excess Mo atom in BPSG with B:P:Si = 3:2:14, q = +1, mean over supercells by r2SCAN (remark: the glass is a bond-switching model) -> Bader charge of Mo at the start of migration 1.52 e, total magnetic moment in the initial state of migration 3 μ_B, NN distance of Mo (initial state, IS, of the migration path) 1.90 Å, initial-state strain energy of the glass matrix for migration 5.61 eV
Mo interstitial in a-TeO2, q = +6, ensemble mean over amorphous models, lowest-energy site in each by r2SCAN (remark: a learned potential made the glass) -> Bader charge of Mo 2.83 e, total magnetization 0.0 μ_B
divanadium nitride (P-31m, trigonal), vacancy-mediated Mo diffusion, replacing vanadium, with a vanadium-site vacancy as its partner by r2SCAN -> molybdenum Bader net charge in the minimum-energy state 0.46 e, local magnetic moment on Mo in the most stable configuration 0 μ_B, relaxation volume Ω_rel of the lowest-energy state -0.1 Å³, shortest Mo-N distance in the lowest-energy state 2.03 Å
bare (110)-oriented molybdenum surface, surface Mo atom (bonded to 10 Mo, and to O and Ti of the adsorbate; 0.1 Å above the adsorbate-free surface's top heavy atom; one of 2 alike) beside intact adsorbed Ti(OMe)4, coverage = 0.89/nm2 by r2SCAN on r2SCAN+rVV10 geometries -> ground-state Bader charge of Mo 0.17 e, final-state partial charge on Mo from Bader analysis, including the charge of the core hole -0.27 e